DFT results

- amorphous InGaZnO4, O atom (bonded to 1 In and 3 Zn; 3.11 Å from the defect) at interstitial H (charge -1; as H on metal; nearest metals In at 1.9 Å, Ga at 2.0 Å, Zn at 2.6 Å, Ga at 3.1 Å and Zn at 3.4 Å): r2SCAN meta-GGA (remark: not checked against measurements; a learned potential made the glass; usually not the lowest form at this charge; without the cell's charged background, about 0.2 eV higher per unit of positive charge; with the core hole its sign may differ) initial-state O 1s binding-energy shift (relative to its element's mean in the defect-free film) -0.09 eV, initial-state O 1s binding-energy shift (relative to the same atom without the defect) 0.01 eV
- amorphous In-Ga-Zn-O (In:Ga:Zn = 10:1:1), O atom (bonded to 4 In; 2.69 Å from the defect) at an O vacancy holding two H (charge +2; as one H on metal and a hydroxyl; the missing O was bonded to 4 In; nearest metals In at 2.1 Å, In at 2.2 Å, In at 2.3 Å, In at 2.3 Å and In at 3.4 Å): r2SCAN meta-GGA (remark: not checked against measurements; a learned potential made the glass; without the cell's charged background, about 0.2 eV higher per unit of positive charge; with the core hole its sign may differ) initial-state O 1s binding-energy shift (relative to its element's mean in the defect-free film) 0.08 eV, initial-state O 1s binding-energy shift (relative to the same atom without the defect) 0.41 eV
- amorphous In-Ga-Zn-O (In:Ga:Zn = 1:3:2), O atom (bonded to 3 Ga; 3.29 Å from the defect) at an O vacancy holding two H (charge 0; as two H on metals; the missing O was bonded to 1 In, 1 Ga and 2 Zn; nearest metals Zn at 1.7 Å, Ga at 1.9 Å, Zn at 2.3 Å, In at 2.4 Å and Zn at 3.5 Å): r2SCAN meta-GGA (remark: not checked against measurements; a learned potential made the glass; with the core hole its sign may differ) initial-state O 1s binding-energy shift (relative to its element's mean in the defect-free film) -0.32 eV, initial-state O 1s binding-energy shift (relative to the same atom without the defect) 0.00 eV
- amorphous In-Zn-O with In:Zn = 1:5, O atom (bonded to 1 In and 4 Zn; 2.71 Å from the defect) at an O vacancy holding two H (charge 0; as two H on metals; the missing O was bonded to 3 In; nearest metals In at 2.0 Å, In at 2.3 Å, In at 2.8 Å, Zn at 3.5 Å and Zn at 3.6 Å): r2SCAN meta-GGA (remark: not checked against measurements; a learned potential made the glass; with the core hole its sign may differ) initial-state O 1s binding-energy shift (relative to its element's mean in the defect-free film) 0.22 eV, initial-state O 1s binding-energy shift (relative to the same atom without the defect) -0.14 eV
- amorphous In-Ga-Zn-O (In:Ga:Zn = 5:1:6), O atom (bonded to 1 In and 3 Zn; 3.23 Å from the defect) at interstitial H (charge +1; as a hydroxyl; nearest metals Zn at 2.2 Å, Zn at 2.3 Å, Zn at 2.4 Å, In at 2.8 Å and In at 2.9 Å): r2SCAN meta-GGA (remark: not checked against measurements; a learned potential made the glass; without the cell's charged background, about 0.2 eV higher per unit of positive charge; with the core hole its sign may differ) initial-state O 1s binding-energy shift (relative to its element's mean in the defect-free film) 0.25 eV, initial-state O 1s binding-energy shift (relative to the same atom without the defect) 0.17 eV
- amorphous In-Ga-O with In:Ga = 3:1, O atom (bonded to 4 In; 3.21 Å from the defect) at interstitial H (charge -1; as a hydroxyl; nearest metals In at 2.5 Å, In at 2.5 Å, In at 2.8 Å, In at 3.0 Å and In at 3.1 Å): r2SCAN meta-GGA (remark: not checked against measurements; a learned potential made the glass; it may ionize in a larger cell; metals trap two of the electrons, and in HSE06 such forms are almost never as stable as charge +1; includes a lasting rearrangement of the glass; without the cell's charged background, about 0.2 eV higher per unit of positive charge; with the core hole its sign may differ) initial-state O 1s binding-energy shift (relative to its element's mean in the defect-free film) -0.33 eV, initial-state O 1s binding-energy shift (relative to the same atom without the defect) -0.18 eV
- amorphous In-Ga-Zn-O (In:Ga:Zn = 3:1:2), O atom (bonded to 2 In, 1 Ga and 1 Zn; to 2 In and 1 Ga without the defect; 2.58 Å from the defect) at an O vacancy holding one H (charge +1; as H on metal; the missing O was bonded to 2 In, 1 Ga and 1 Zn; nearest metals Zn at 1.8 Å, In at 2.0 Å, In at 2.1 Å, Ga at 2.8 Å and Ga at 3.5 Å): r2SCAN meta-GGA (remark: not checked against measurements; a learned potential made the glass; without the cell's charged background, about 0.2 eV higher per unit of positive charge; with the core hole its sign may differ) initial-state O 1s binding-energy shift (relative to its element's mean in the defect-free film) 0.00 eV, initial-state O 1s binding-energy shift (relative to the same atom without the defect) 0.18 eV
- amorphous In-Ga-Zn-O (In:Ga:Zn = 4:2:3), O atom (neighbours Ga at 1.94 Å (which has 4 O), In at 2.14 Å (5 O), In at 2.16 Å (6 O), In at 2.25 Å (6 O); 3.78 Å from the defect) at interstitial H (charge -1; as H on metal; nearest metals In at 1.9 Å, Ga at 2.0 Å, Ga at 2.1 Å, Ga at 2.8 Å and Zn at 3.4 Å): r2SCAN meta-GGA (remark: not checked against measurements; a learned potential made the glass; usually not the lowest form at this charge; without the cell's charged background, about 0.2 eV higher per unit of positive charge; with the core hole its sign may differ) initial-state O 1s binding-energy shift (relative to its element's mean in the defect-free film) -0.38 eV, initial-state O 1s binding-energy shift (relative to the same atom without the defect) -0.36 eV
- amorphous In-Ga-Zn-O (In:Ga:Zn = 2:2:1), O atom (of a hydroxyl; neighbours Zn at 2.01 Å (which has 4 O), In at 2.25 Å (5 O), In at 2.27 Å (6 O); H at 0.989 Å; 0.99 Å from the defect) at interstitial H (charge -1; as a hydroxyl; nearest metals Zn at 2.6 Å, In at 2.7 Å, In at 2.8 Å, In at 3.0 Å and Ga at 3.2 Å): r2SCAN meta-GGA (remark: not checked against measurements; a learned potential made the glass; metals trap two of the electrons, and in HSE06 such forms are almost never as stable as charge +1; includes a lasting rearrangement of the glass; without the cell's charged background, about 0.2 eV higher per unit of positive charge; with the core hole its sign may differ) initial-state O 1s binding-energy shift (relative to its element's mean in the defect-free film) 0.45 eV, initial-state O 1s binding-energy shift (relative to the same atom without the defect) 0.20 eV
- amorphous In-Ga-Zn-O (In:Ga:Zn = 2:1:1), O atom (neighbours Ga at 1.84 Å (which has 3 O), Ga at 1.85 Å (4 O), In at 2.32 Å (5 O); 2.38 Å from the defect) at an O vacancy holding one H (charge -1; as H on metal; the missing O was bonded to 1 In, 1 Ga and 2 Zn; nearest metals In at 1.8 Å, Zn at 2.0 Å, Zn at 2.3 Å, Ga at 2.7 Å and Ga at 3.5 Å): r2SCAN meta-GGA (remark: not checked against measurements; a learned potential made the glass; it may ionize in a larger cell; metals trap two of the electrons, and in HSE06 such forms are almost never as stable as charge +1; without the cell's charged background, about 0.2 eV higher per unit of positive charge; with the core hole its sign may differ) initial-state O 1s binding-energy shift (relative to its element's mean in the defect-free film) -0.12 eV, initial-state O 1s binding-energy shift (relative to the same atom without the defect) -0.70 eV
- amorphous In-Ga-Zn-O (In:Ga:Zn = 3:1:1), O atom (bonded to 1 In, 1 Ga and 2 Zn; 3.56 Å from the defect) at an O vacancy holding one H (charge +1; as H on metal; the missing O was bonded to 2 In and 1 Zn; nearest metals In at 1.9 Å, In at 2.2 Å, Zn at 3.0 Å, Ga at 3.2 Å and In at 3.7 Å): r2SCAN meta-GGA (remark: not checked against measurements; a learned potential made the glass; includes a lasting rearrangement of the glass; without the cell's charged background, about 0.2 eV higher per unit of positive charge; with the core hole its sign may differ) initial-state O 1s binding-energy shift (relative to its element's mean in the defect-free film) 0.83 eV, initial-state O 1s binding-energy shift (relative to the same atom without the defect) 0.36 eV
- amorphous In-Ga-O with In:Ga = 1:1, O atom (bonded to 2 Ga; 3.69 Å from the defect) at an O vacancy (charge 0; the missing O was bonded to 3 In; nearest metals In at 1.8 Å, In at 2.0 Å, In at 2.0 Å, Ga at 3.2 Å and In at 3.6 Å): r2SCAN meta-GGA (remark: not checked against measurements; a learned potential made the glass; with the core hole its sign may differ) initial-state O 1s binding-energy shift (relative to its element's mean in the defect-free film) -0.38 eV, initial-state O 1s binding-energy shift (relative to the same atom without the defect) -0.07 eV
- amorphous In-Ga-Zn-O (In:Ga:Zn = 2:1:2), O atom (bonded to 2 In and 1 Ga; to 3 In and 1 Ga without the defect; 3.55 Å from the defect) at interstitial H (charge +1; as a hydroxyl; nearest metals Ga at 2.3 Å, Zn at 2.5 Å, In at 2.5 Å, Ga at 2.6 Å and Zn at 2.9 Å): r2SCAN meta-GGA (remark: not checked against measurements; a learned potential made the glass; without the cell's charged background, about 0.2 eV higher per unit of positive charge; with the core hole its sign may differ) initial-state O 1s binding-energy shift (relative to its element's mean in the defect-free film) 0.29 eV, initial-state O 1s binding-energy shift (relative to the same atom without the defect) -0.02 eV
- amorphous In-Ga-Zn-O (In:Ga:Zn = 1:3:6), O atom (bonded to 1 Ga and 3 Zn; to 4 Zn without the defect; 2.93 Å from the defect) at an O vacancy (charge 0; the missing O was bonded to 2 Ga and 1 Zn; nearest metals Ga at 1.3 Å, Ga at 1.3 Å, Zn at 3.0 Å, Zn at 3.0 Å and Zn at 3.5 Å): r2SCAN meta-GGA (remark: not checked against measurements; a learned potential made the glass; includes a lasting rearrangement of the glass; with the core hole its sign may differ) initial-state O 1s binding-energy shift (relative to its element's mean in the defect-free film) 0.05 eV, initial-state O 1s binding-energy shift (relative to the same atom without the defect) 0.30 eV
- amorphous In-Ga-Zn-O (In:Ga:Zn = 4:1:1), O atom (neighbours In at 2.03 Å (which has 4 O), In at 2.14 Å (4 O), In at 2.17 Å (6 O); 2.0 Å from the defect) at an O vacancy (charge +2; the missing O was bonded to 4 In; nearest metals In at 2.2 Å, In at 2.2 Å, In at 2.7 Å, In at 3.4 Å and In at 3.7 Å): r2SCAN meta-GGA (remark: not checked against measurements; a learned potential made the glass; includes a lasting rearrangement of the glass; without the cell's charged background, about 0.2 eV higher per unit of positive charge; with the core hole its sign may differ) initial-state O 1s binding-energy shift (relative to its element's mean in the defect-free film) 0.32 eV, initial-state O 1s binding-energy shift (relative to the same atom without the defect) 0.77 eV
- amorphous In-Zn-O with In:Zn = 5:1, O atom (bonded to 3 In and 1 Zn; 2.84 Å from the defect) at interstitial H (charge -1; as H on metal; nearest metals In at 1.9 Å, In at 2.3 Å, Zn at 2.6 Å, Zn at 2.9 Å and In at 3.2 Å): r2SCAN meta-GGA (remark: not checked against measurements; a learned potential made the glass; usually not the lowest form at this charge; without the cell's charged background, about 0.2 eV higher per unit of positive charge; with the core hole its sign may differ) initial-state O 1s binding-energy shift (relative to its element's mean in the defect-free film) 0.18 eV, initial-state O 1s binding-energy shift (relative to the same atom without the defect) 0.01 eV
- amorphous Ga-Zn oxide (Ga:Zn = 1:5), O atom (bonded to 1 Ga and 2 Zn; 3.03 Å from the defect) at an O vacancy (charge 0; the missing O was bonded to 1 Ga and 3 Zn; nearest metals Zn at 1.3 Å, Zn at 1.6 Å, Zn at 1.8 Å, Ga at 2.3 Å and Zn at 3.3 Å): r2SCAN meta-GGA (remark: not checked against measurements; a learned potential made the glass; with the core hole its sign may differ) initial-state O 1s binding-energy shift (relative to its element's mean in the defect-free film) -0.43 eV, initial-state O 1s binding-energy shift (relative to the same atom without the defect) -0.23 eV
- amorphous Ga-Zn-O with Ga:Zn = 1:2, O atom (of a hydroxyl; neighbours Zn at 1.93 Å (which has 4 O), Zn at 2.01 Å (4 O); H at 0.970 Å; 0.97 Å from the defect) at interstitial H (charge +1; as a hydroxyl; nearest metals Zn at 2.5 Å, Zn at 2.7 Å, Zn at 2.8 Å, Ga at 2.8 Å and Ga at 3.1 Å): r2SCAN meta-GGA (remark: not checked against measurements; a learned potential made the glass; includes a lasting rearrangement of the glass; without the cell's charged background, about 0.2 eV higher per unit of positive charge; with the core hole its sign may differ) initial-state O 1s binding-energy shift (relative to its element's mean in the defect-free film) -0.14 eV, initial-state O 1s binding-energy shift (relative to the same atom without the defect) 0.38 eV
- amorphous In-Ga-Zn oxide (In:Ga:Zn = 2:3:1), O atom (neighbours Ga at 1.87 Å (which has 4 O), In at 2.15 Å (5 O), In at 2.18 Å (6 O); 2.6 Å from the defect) at an O vacancy (charge +2; the missing O was bonded to 1 In and 2 Ga; nearest metals Ga at 2.2 Å, In at 2.3 Å, Ga at 2.4 Å, Ga at 3.4 Å and Zn at 3.5 Å): r2SCAN meta-GGA (remark: not checked against measurements; a learned potential made the glass; without the cell's charged background, about 0.2 eV higher per unit of positive charge; with the core hole its sign may differ) initial-state O 1s binding-energy shift (relative to its element's mean in the defect-free film) 0.17 eV, initial-state O 1s binding-energy shift (relative to the same atom without the defect) 0.84 eV
- amorphous In-Ga-Zn-O (In:Ga:Zn = 1:1:4), O atom (bonded to 1 Ga and 2 Zn; to 1 Ga and 3 Zn without the defect; 2.65 Å from the defect) at an O vacancy holding one H (charge -1; as H on metal; the missing O was bonded to 1 In, 1 Ga and 2 Zn; nearest metals Zn at 1.6 Å, In at 1.6 Å, Zn at 2.1 Å, Zn at 2.4 Å and Ga at 2.9 Å): r2SCAN meta-GGA (remark: not checked against measurements; a learned potential made the glass; it may ionize in a larger cell; metals trap two of the electrons, and in HSE06 such forms are almost never as stable as charge +1; without the cell's charged background, about 0.2 eV higher per unit of positive charge; with the core hole its sign may differ) initial-state O 1s binding-energy shift (relative to its element's mean in the defect-free film) -0.24 eV, initial-state O 1s binding-energy shift (relative to the same atom without the defect) 0.01 eV
- amorphous Ga-Zn oxide (Ga:Zn = 5:1), O atom (bonded to 3 Ga; 3.14 Å from the defect) at an O vacancy holding one H (charge -1; as H on metal; the missing O was bonded to 2 Ga and 1 Zn; nearest metals Ga at 1.2 Å, Ga at 1.8 Å, Zn at 2.5 Å, Ga at 3.3 Å and Ga at 3.3 Å): r2SCAN meta-GGA (remark: not checked against measurements; a learned potential made the glass; metals trap two of the electrons, and in HSE06 such forms are almost never as stable as charge +1; without the cell's charged background, about 0.2 eV higher per unit of positive charge; with the core hole its sign may differ) initial-state O 1s binding-energy shift (relative to its element's mean in the defect-free film) 0.39 eV, initial-state O 1s binding-energy shift (relative to the same atom without the defect) -0.09 eV
- amorphous In-Ga-Zn-O (In:Ga:Zn = 1:2:1), O atom (bonded to 2 In and 1 Ga; 3.58 Å from the defect) at an O vacancy holding one H (charge -1; as H on metal; the missing O was bonded to 1 In and 2 Ga; nearest metals In at 1.6 Å, Ga at 1.7 Å, Ga at 2.0 Å, Zn at 3.4 Å and In at 3.8 Å): r2SCAN meta-GGA (remark: not checked against measurements; a learned potential made the glass; metals trap two of the electrons, and in HSE06 such forms are almost never as stable as charge +1; without the cell's charged background, about 0.2 eV higher per unit of positive charge; with the core hole its sign may differ) initial-state O 1s binding-energy shift (relative to its element's mean in the defect-free film) -0.47 eV, initial-state O 1s binding-energy shift (relative to the same atom without the defect) -0.18 eV